Crystal  Case  Method  Remark  Initial-state Zn 1s binding-energy shift (relative to its element's mean in the defect-free film) [eV]  Initial-state Zn 1s binding-energy shift (relative to the same atom without the defect) [eV]
a-InGaZnO4 cooled at a rate of 270 × 10¹² K/s  Zn atom (bonded to 4 O; 2.55 Å from the defect) at interstitial H (charge -1; as a hydroxyl; nearest metals Zn at 2.5 Å, Ga at 2.6 Å, Zn at 2.6 Å, Ga at 2.8 Å and In at 2.8 Å)  r2SCAN meta-GGA  not checked against measurements; a learned potential made the glass; it may ionize in a larger cell; metals trap two of the electrons, and in HSE06 such forms are almost never as stable as charge +1; without the cell's charged background, about 0.2 eV higher per unit of positive charge; with the core hole its sign may differ  0.02  0.12